Calculated properties

rhombohedral CsInO2 in R-3m, no. 166 | PBEsol | theoretical band gap Eg 2.1 eV
trigonal CaZn7S5Se3 in P3m1, no. 156 | r2SCAN+rVV10 | theoretical band gap Eg 1.8 eV
hexagonal Sc2O in P63mc, no. 186 | HSE06 | theoretical band gap Eg 0.0 eV
tetragonal Zn2GeSiN4 in I-42m, no. 121 | evGW0@r2SCAN | theoretical band gap Eg 3.5 eV
rhombohedral CsZnCdBO3Cl2 in R3, no. 146 | HSE06 | theoretical band gap Eg 4.8 eV
tetragonal GeSe2 (germanium diselenide) in I-42d, no. 122, ε_biax = -1.5% in the (110) plane | r2SCAN+D3(BJ)-ATM | theoretical band gap Eg 2.0 eV [experimental value: unstrained GeSe2 (amorphous): optical gap 2.2 eV (optical absorption)]
rhombohedral SrCu in R-3m, no. 166 | HISS+SOC | theoretical band gap Eg 0.0 eV
tetragonal Zr2PdBi3 in P-4m2, no. 115, cell parameters taken from Zr2PdSb3 | HSE06 | theoretical band gap Eg 0.0 eV
rhombohedral Ag3NbSeTe3 in R3m, no. 160, cell parameters taken from K3NbSeTe3 | HSE06 | theoretical band gap Eg 1.6 eV
orthorhombic NbAsS in Immm, no. 71, +3% axial strain along [001] at fixed cross-section | PBEsol | theoretical band gap Eg 0.0 eV
CdZn3SeTe3 in Amm2 | DD-r2SCANH | theoretical band gap Eg 2.0 eV
Ir4NiPd3Si4 in I-42m | HSE12 | theoretical band gap Eg 0.0 eV
tetragonal LiZrPdGa in I-4m2, no. 119 | DD-PBE0 | theoretical band gap Eg 1.0 eV
L10 MnPd, under uniaxial strain of +3% in the [001] direction | HSEsol | theoretical band gap Eg 0.0 eV
cubic Cs2NaAlF6, ε_biax = -1% in the (001) plane | DD-r2SCANH | theoretical band gap Eg 12.5 eV
Mg3TaIr4 in P4/mmm | rev-vdW-DF2 | theoretical band gap Eg 0.0 eV